DFT results

r2SCAN+rVV10 run on clean Si(001)-2×1, strained by −3.0% in its plane, neutral Pb atom on Si's site, 2.22 nm² cell (remark: this method missed its lab check) finished: segregation energy from the ninth to the top atomic layer, negative if favourable = -1.96 eV, second-layer (first subsurface layer) segregation energy, referenced to the ninth layer, negative if favourable = -0.64 eV, ΔE_seg (L9 → L3, trough site between dimer rows), <0 favourable = -0.41 eV, segregation energy from the ninth to the third atomic layer (under a dimer row), negative if favourable = -0.36 eV, segregation energy from layer 9 to layer 4 (between dimer rows), negative if favorable = -0.33 eV, segregation energy from layer 9 to layer 4 (beneath a dimer row), negative if favorable = 0.03 eV
HSE06-D3(BJ)//r2SCAN+rVV10 run on clean Si(001)-2×1, strained by +1.5% in its plane, neutral P atom on Si's site, 2.44 nm² supercell (remark: r2SCAN+rVV10 missed its lab check; its electronic state is in doubt; the reference's carrier lies at the surface, so it depends on that one's depth) finished: segregation energy from the ninth atomic layer to the top atomic layer (negative if favourable) = -1.10 eV, segregation energy, ninth to second atomic layer, negative values favorable = -0.37 eV, segregation energy from the ninth atomic layer to the third atomic layer (under a dimer row), negative if favorable = -0.52 eV, E_seg from layer 9 to layer 4 between dimer rows, negative if favourable = -0.03 eV, E_seg from layer 9 to layer 4 under a dimer row, negative if favourable = -0.58 eV, E_seg from layer 9 to layer 6, negative if favourable = -0.13 eV
rev-vdW-DF2//r2SCAN+rVV10 run on Ge(001)-(2×1):H, neutral Se atom on Ge's site, 1.28 nm² surface cell (remark: r2SCAN+rVV10 missed its lab check; includes a rearrangement of the surface) finished: segregation energy from the ninth to the top atomic layer, negative if favourable = -0.77 eV, segregation energy from the ninth to the third atomic layer (under a dimer row), negative if favourable = -0.57 eV
HSE06-D3(BJ)//r2SCAN+rVV10 run on H-covered Si(001)-2×1, strained by +3.0% in its plane, neutral Bi atom on Si's site, 2.51 nm² cell (remark: r2SCAN+rVV10 missed its lab check; its electronic state is in doubt) finished: segregation energy from the ninth to the top atomic layer, negative if favourable = 0.40 eV, second-layer (first subsurface layer) segregation energy, referenced to the ninth layer, negative if favourable = -0.13 eV, ΔE_seg (L9 → L3, trough site between dimer rows), <0 favourable = -0.21 eV, segregation energy from the ninth to the third atomic layer (under a dimer row), negative if favourable = 0.16 eV, segregation energy from layer 9 to layer 4 (between dimer rows), negative if favorable = -0.12 eV, segregation energy from layer 9 to layer 4 (beneath a dimer row), negative if favorable = 0.19 eV
HSE06-D3(BJ)//r2SCAN+rVV10 run on H-covered 3C-SiC(001)-2×1, neutral Sn atom on Si's site, 1.52 nm² cell (remark: r2SCAN+rVV10 missed its lab check) finished: segregation energy from the ninth to the top atomic layer, negative if favourable = -1.36 eV, ΔE_seg (L9 → L3, trough site between dimer rows), <0 favourable = -0.19 eV, segregation energy from the ninth to the third atomic layer (under a dimer row), negative if favourable = 0.02 eV